At the DFT (r2SCAN) level, ScZr5O6 (P-6, No. 174) shows an average volume per atom of 12.7 Å3/atom.